First-principles data

Task: estimate the DFT-HSE06 result for Cu3AsS4 (space group P-43m) (r2SCAN structure).
Answer: ρ₀λ product (constant mean free path approximation) 109 ×10⁻¹⁶ Ω m²

Q: What does optB88-vdW//r²SCAN+rVV10 give for the reaction N-H* + MoO2Cl2 → N-MoO2Cl* + HCl at a full inhibitor layer of benzoic acid (bound by PhCOOH + NH2* → C7H5O2* + NH3; 4.3 per nm²) on amorphous Si3N4 with 4.3 NH2 and 4.3 NH per 100 Å² of surface (1.16 nm² cell) (remark: not checked against measurements; its edge-sharing tetrahedra may be unusually reactive; one patch of a glass that a learned potential made; the slab has a lower form)?
A: The ΔE, separated reactants → separated products is 1.60 eV.

Task: estimate the DFT-HSE06 result for a complex of substitutional Pt and C in an interstitial position (Pt_Si–C_i) in c-Si (charge +1, spin 1/2, about Cs symmetry, nucleus: Si with 1 C at 1.81 Å and 3 Si at 2.34 to 2.39 Å, 1.81 Å from the atom with the most spin) (remark: the isotropic part lacks core polarization).
Answer: smallest-magnitude principal value of the ²⁹Si hyperfine tensor 29.5 MHz, ²⁹Si hyperfine parameter A_2 (principal values ordered by magnitude) 29.5 MHz and largest-magnitude principal component of A(²⁹Si) 31.9 MHz

Task: estimate the PBE0-D3(BJ)//ωB97X-D3(BJ) result for the gas-phase ion-pair formation e⁻ + Mg(iPr)Cl → Mg(iPr)⁺ + Cl⁻ + e⁻ (remark: not checked against measurements).
Answer: thermochemical onset at 0 K 7.53 eV